We ran r2SCAN molecular dynamics on the recoil ejection of Si(NH2) from the surface of rearranged form of α-cristobalite SiO2(101) with NH2 (25.7 eV of recoil energy imparted along the outward normal to the entire Si(NH2) moiety, attached via 3 Si–O bonds with its Si lying 2.35 Å beneath the topmost atom, 1.63 nm² simulation cell, 0 K, single run) and found that its normal kinetic energy of Si(NH2) at 54.18 fs is 4.25 eV and its normal kinetic energy of Si(NH2) at 66.18 fs is 3.83 eV.